Simulation summary

According to HSE, Tl2CdGeTe4 (I-42m) has a calculated direct gap E_g^dir of 0.76 eV and a calculated band gap in the presence of spin-orbit coupling of 0.59 eV.
At the r²SCAN level, ZrNb2W (Fm-3m, cubic) shows a G of 38 GPa and a Young's modulus of 106 GPa.
At the r2SCAN+rVV10 level, Bi4As3Se (Pm, monoclinic) shows a cell volume per atom of 27.7 Å^3/atom.
According to r²SCAN, Y4Ga2O (P21/m, monoclinic) (remark: without scattering by electrons or spins; metallic, and in good metals electrons carry most of the heat; the lattice part leaves out scattering by electrons, so may be too high) has a r2SCAN-BTE κ_l ∥ a at 300 K of 2.54 W/m·K, a b-axis lattice thermal conductivity at 300 K from the Boltzmann transport equation with r2SCAN of 2.22 W/m·K, a c-axis lattice thermal conductivity at 300 K from the Boltzmann transport equation with r2SCAN of 3.42 W/m·K, a κ_L (avg., isotopically pure, 300 K, r2SCAN-BTE) of 2.71 W/m·K and a LTC in the direction of easiest heat flow at 300 K from the phonon Boltzmann equation at the r2SCAN level of 3.42 W/m·K.
At the r2SCAN+U level, LaMnInO5 (Pbam, orthorhombic) shows a calculated E_g of 1.92 eV.
At the r2SCAN+rVV10 level, MgScAlO4 (R3m) shows a calculated E_g of 5.08 eV.
According to r2SCAN+rVV10, defect chalcopyrite ZnGa2Se4 (I-4) has a G of 29 GPa and a Young's modulus of 71 GPa.
At the r²SCAN level, IrCu3 (Pm-3m, cubic) shows a cell volume per atom of 12.2 Å^3/atom.
At the r2SCAN+U level, the (10-1) surface of angelellite (Fe4O3(AsO4)2) (P-1) shows a surface energy σ of 0.81 J m⁻².
According to Meep, on r2SCAN, La9Co2In3 (P-3m1, trigonal) has an ER of the wire-grid polarizer (WGP) at 193 nm of 7.5 dB and a wire-grid polarizer transmittance at 193 nm of 27 %.
According to r²SCAN, K2ZrGe2O7 (C2/c, monoclinic) has a net magnetic moment μ of 0.00 Bohr magnetons per atom.
According to an index that was given by hand, Hf2RuAl3 (P63/mmc, hexagonal) (gap: HSE06) (remark: with an index that was given by hand) has a reticle-induced offset in best focus between two pitches of 15.0 nm, a thickness for OD 3 at 193 nm of 57 nm, a dense-line contrast of the mask of 92.6 %, a film refractive index at 193 nm of 0.87 and an imaginary refractive index k of the film at 193 nm of 2.01.